Q: What does ωB97M-V//r2SCAN+rVV10 give for the reaction Zr* + F* + CH3OH(g) → Zr(OCH3)* + HF(g) at a top Zr atom (originally bonded to already come out onto the surface, 6.4 Å from its site, and has 6 F) on fluorinated (-111) surface of monoclinic ZrO2 with 18.0 F atoms per nm² (in a rebuilt form of the surface, 1.33 nm² cell) (remark: not checked against measurements; includes a rearrangement of the surface; the surface has many rebuilt forms, and lower ones may exist; the surface is metastable, as it has a lower form)?
A: The ligand uptake energy (negative = exothermic) is 0.02 eV.

Q: What does one-shot HSE06 on r2SCAN+rVV10 orbitals and geometries give for a free-standing (110) film of 16 cation layers cut from monoclinic (P21/c) HfO2 (bare) (remark: not checked against measurements)?
A: The specific surface energy (mean of both faces) is 1.52 J m⁻² and the relative energy ΔE referenced to monoclinic P21/c bulk is 224.2 meV per cation.

Task: estimate the r2SCAN result for bcc Mo(100) under a thin melt-quenched Ta layer (layer of 30 atoms per nm², mean of 2 samples, 159 Å² surface cell) (remark: not checked against measurements; a learned potential made the layer; the bare face reconstructs in this cell; so thin a layer can crystallize, which makes the result depend on the cell).
Answer: k∥-conserving fraction of electron reflection 0.69 and interband reflection fraction for electrons 0.39

Q: What does transition-state theory on rev-vdW-DF2//r2SCAN+rVV10 give for the reaction HfCl4 → HfCl3* + Cl* at a full inhibitor layer of 1-hexyne (bound by BuCCH → C6H9* + ½ H2; 6.3 per nm²) on bare Ru(0001) surface (1.57 nm² cell, gas at 10 Pa) (remark: not checked against measurements; from a constrained structure, not a true saddle; the inhibitors move aside, over an unknown barrier; with estimated vibrations)?
A: The Arrhenius activation energy for reaction from the adsorbed state (250 °C) is 6.51 eV, the log10 of the rate constant from the adsorbed state in s⁻¹ at 250 °C is -50.8 and the base-10 logarithm of the reactive sticking coefficient, 250 °C is -65.5.

Q: What does LAK on r2SCAN geometries give for a Ga atom (bonded to 5 O; to 4 O without the defect; 3.68 Å from the defect) at an O vacancy holding one H (charge +1; as H on metal; the missing O was bonded to 3 In and 1 Ga; nearest metals In at 2.1 Å, Ga at 2.1 Å, In at 2.4 Å, In at 2.6 Å and In at 3.3 Å) in amorphous In-Ga oxide (In:Ga = 2:1) (remark: such values missed their lab check; a learned potential made the glass; the sign means little, as η is near 1)?
A: The C_Q(⁷¹Ga) is -23.4 MHz.

Q: What does harmonic transition-state theory on optB88-vdW//rev-vdW-DF2 give for the reaction Al(C2H5)3F* → Al(C2H5)2F* + C2H5* on Al-terminated γ-TiAl(110) (remark: the same calculation in rev-vdW-DF2 missed its lab check on barriers)?
A: The log10 of the forward rate constant in s⁻¹ at 200 °C is 4.4, the log10 of the forward rate constant in s⁻¹ at 300 °C is 5.7, the log10 of the forward rate constant in s⁻¹ at 400 °C is 6.6 and the log10 kb (s⁻¹ per site, unit coverages) at 300 °C is 4.6.

Task: estimate the rev-vdW-DF2 result for W(110) with adsorbed SiH4 and no other surface species or termination layer (coverage 0.88 per nm², intact) (remark: the same calculation in r2SCAN+rVV10 missed its lab check; partly dissociated, with a bond stretched by over 18%; at best metastable, as a reacted form is lower in r2SCAN+rVV10).
Answer: binding energy to the surface (negative if bound) -2.69 eV

Q: What does CCSD(T)//ωB97X-D3(BJ) give for the ionizing collision of an electron with a free RhBr(CO) molecule producing Rh(CO) + Br⁺ + 2e (remark: not checked against measurements)?
A: The thermodynamic threshold energy at 0 K is 14.43 eV.

Task: estimate the ωB97M-V/C-PCM//B3LYP-D4 result for Ge–Si bond cleavage in GeH(GeH3)2-SiH3 (a cluster model of SiGe) by OH⁻ in aqueous solution (3 further explicit waters, etchant at 1 mol/L, direct path with no adduct) (remark: this method missed its lab check; no saddle was found, so a constrained structure stands in for it).
Answer: G(TS1) − G(separated reactants) for Ge-O formation and Ge-Si cleavage at 25 °C 115.1 kJ/mol

Task: estimate the transition-state theory on optB88-vdW//r2SCAN+rVV10 result for the reaction Mo(PhEt)2 → C16H19Mo* + H* (by C-H scission, on the surface's metal atoms; Mo(PhEt)2 = bis(ethylbenzene)molybdenum) at a full inhibitor layer of butanethiol (bound by BuSH → C4H9S* + ½ H2; 5.6 per nm²) on bare TiN(100) (1.78 nm² cell, gas at 10 Pa) (remark: not checked against measurements; a structure isn't fully relaxed; from a constrained structure, not a true saddle; its electronic state is in doubt; the final products' energy is unknown; the inhibitors move aside, over an unknown barrier; the reference layer relaxed to a lower form; with estimated vibrations).
Answer: log10 of the net rate per site in s⁻¹ at 150 °C, ignoring competing reactions -45.7, log10 of the net rate per site in s⁻¹ at 250 °C, ignoring competing reactions -37.3 and log10 of the net rate per site in s⁻¹ at 350 °C, ignoring competing reactions -31.6

Task: estimate the ωB97X-D3(BJ) result for gaseous ZrCl3⁺ (singlet, cation of: zirconium trichloride).
Answer: Zr partial atomic charge (Hirshfeld) 1.05 e and partial charge per Cl atom (Hirshfeld) -0.02 e

Q: What does r2SCAN give for Rh (fcc) sigma-9 (221)[1-10] symmetric tilt boundary containing Cl (substituting for Rh 0.7 Å from the boundary plane, one solute atom per 0.87 nm²) (remark: this method missed its lab check)?
A: The energy change on moving the solute from a substitutional site in bulk Rh to the segregation site is -1.08 eV.

Task: estimate the PBEsol on HSE06 geometries result for the vacancy-vacancy pair (Va_As–Va_Ga) in gallium arsenide (GaAs) (charge -1, spin 1/2, about Cs symmetry, nucleus: As with 4 Ga at 2.45 to 2.47 Å, 2.47 Å from the atom with the most spin) (remark: this charge is never the stable one).
Answer: CQ(⁷⁵As) -18.5 MHz and N↑ − N↓ in the atom's Voronoi cell 0.050 electrons

Task: estimate the ωB97M-V//ωB97X-D3(BJ) result for electron-impact cracking of MoBr2(CO)3 gas to MoBr(CO)3⁺ + Br + 2e⁻ (remark: not checked against measurements; far from the other functionals; a ground state's spin is unsure).
Answer: thermodynamic threshold energy at 0 K 10.59 eV

Q: What does LC-ωPBE-D3(BJ)/SMD//B3LYP-D4 give for the aqueous oxidation of the Si-H bond of Si(OSiH3)3-H (a cluster model of silicon's native oxide) by ClO⁻ (3 further explicit waters, etchant at 1 mol/L, multistep oxidation) (remark: this method missed its lab check)?
A: The activation free energy at 25 °C (largest rise from the reactants or any earlier minimum) is 93.7 kJ/mol and the base-10 logarithm of the per-bond Eyring rate in s⁻¹ at 25 °C and an etchant concentration of 1 mol L⁻¹ is -3.6.

Task: estimate the HSE06+rVV10 on r2SCAN+rVV10 geometries result for one Al atom on free-standing pristine monolayer 1T-PtS2 (remark: not checked against measurements; a trap on the path costs more to leave).
Answer: energy barrier for passing through the monolayer from the landing site 0.08 eV